Computed values

hexagonal Pd4GeSi in P-6, No. 174, As(Ge) (site 3 of 3), 1-in-6 replacement
functional: DFT (PBE)
substitution energy: 0.37 eV